Calculated properties

the (100) monoclinic CdCr₂S₃ surface in Cc, monoclinic was studied in r²SCAN, where its surface energy σ equals 0.5 J/m^2.
Within r²SCAN, the (11-20) trigonal As₂F₄HfNd₂Ni surface in P3m1, trigonal (no spin) is found to have a surface energy σ of 1.3 J/m^2.
the (320) beta-FeNaO₂ surface was studied in r²SCAN (remark: may be polar), where its surface energy σ equals 1.1 J/m^2.
Within r2SCAN+rVV10, the (221) surface of ZnF2 in Pbcn is found to have a surface energy σ of 0.8 J/m^2.
The (100) surface of TiMoMnRu3Ga2 in Cmme was studied in GGA-PBEsol, where its surface energy σ equals 2.5 J/m^2.
Within r²SCAN, the (001) surface of CrNb5O6 in P4/mmm is found to have a surface energy σ of 1.8 J/m^2.
the (10-11) trigonal Cu₃O₉ScTi₃ surface in P3, trigonal was studied in r²SCAN (remark: may be polar), where its surface energy σ equals 1.0 J/m^2.
Within r2SCAN+rVV10, the (0001) 2H-Te₂W surface is found to have a surface energy σ of 0.2 J/m^2.
Within r²SCAN, the (210) surface of Ba8Ta9O27 in P4/mmm is found to have a surface energy σ of 1.2 J/m^2.
Within r²SCAN, the (10-11) rhombohedral F₆HfPd surface in R-3, rhombohedral is found to have a surface energy σ of 0.5 J/m^2.
the (10-12) hexagonal Ge₃Mn₅ surface was studied in GGA-PBEsol, where its surface energy σ equals 1.6 J/m^2.
the (20-21) hexagonal Mn₃Nb₃Si₂Zn surface in P-6, hexagonal was studied in r²SCAN, where its surface energy σ equals 2.3 J/m^2.
Within r²SCAN, the (10-12) trigonal CoGaMn surface in P-3m1, trigonal is found to have a surface energy σ of 1.7 J/m^2.
the (10-11) rhombohedral BaMoO₃ surface in R-3m, rhombohedral was studied in r²SCAN, where its surface energy σ equals 1.2 J/m^2.
the (10-11) trigonal K₂Na₆RbSb₃ surface in P-3m1, trigonal was studied in r²SCAN, where its surface energy σ equals 0.3 J/m^2.
Within r²SCAN, the (010) orthorhombic AsRb₃S₂SeTe surface in Pnma, orthorhombic is found to have a surface energy σ of 0.2 J/m^2.
the (100) cubic FeRh₂Tm surface in Fm-3m, cubic was studied in r²SCAN, where its surface energy σ equals 1.8 J/m^2.
Within r2SCAN+rVV10, the (001) monoclinic GaI₄Li surface in P2₁/c, monoclinic is found to have a surface energy σ of 0.1 J/m^2.
the (100) tetragonal CoMn₃ surface in P4₂/mnm, tetragonal was studied in r²SCAN, where its surface energy σ equals 2.0 J/m^2.
The (111) surface of Th4AuBi2As in P4/mmm was studied in r2SCAN+rVV10, where its surface energy σ equals 1.0 J/m^2.
The (110) surface of Zn2SiO4 in I-42d was studied in GGA-PBEsol, where its surface energy σ equals 1.0 J/m^2.
Within r²SCAN, the (110) antifluorite PRh₂ surface is found to have a surface energy σ of 1.9 J/m^2.
The (0001) surface of VWFe6 in P-6m2 was studied in r²SCAN, where its surface energy σ equals 2.4 J/m^2.
the (21-30) wurtzite FLi surface in P6₃mc, hexagonal was studied in r²SCAN, where its surface energy σ equals 0.6 J/m^2. Experimentally, FLi (Fm-3m) has a surface energy of 0.34 J/m² (single crystal).
the (10-1) monoclinic CuNiO₂ surface in C2/m, monoclinic was studied in r2SCAN+U, where its surface energy σ equals 0.8 J/m^2.
Within r2SCAN+rVV10, the (13-3) monoclinic Cd₃S₂Se surface in Cc, monoclinic is found to have a surface energy σ of 0.5 J/m^2.
Within r²SCAN, the (120) tetragonal Ag₄Cu₄F₃₂K₅Tb surface in P4, tetragonal (remark: perhaps lowered by a distortion) is found to have a surface energy σ of 0.3 J/m^2.
Within r²SCAN, the (110) cubic AuIrTa₆ surface in Pm-3, cubic is found to have a surface energy σ of 3.0 J/m^2.
the (10-11) trigonal O₆Si₂Zr surface in P-31m, trigonal was studied in r²SCAN, where its surface energy σ equals 1.4 J/m^2.
Within r²SCAN, the (101) surface of RbLi(NO3)2 in P-4m2 is found to have a surface energy σ of 0.1 J/m^2.
the (104) tetragonal CoMnScSi₂ surface in P4/nmm, tetragonal was studied in r²SCAN, where its surface energy σ equals 1.9 J/m^2.
Within r²SCAN, the (101) monoclinic C₂Ca surface in P2, monoclinic is found to have a surface energy σ of 0.6 J/m^2.